With PBEsol, we obtain for a neutral Va_{O} center in LiAc2FeO6 [Fm-3m] (calculated in a cell of 40 atoms) (remark: not the ground state) a calculated occupied-unoccupied gap of 0.000 eV.
Calculations on a (110)-oriented V2MoPd surface [P4/mmm] (4.3-Å-thick slab) with r2SCAN yield a density of electronic states g(E) within roughly 0.2 eV on either side of the Fermi level of 1.070 states/eV per atom.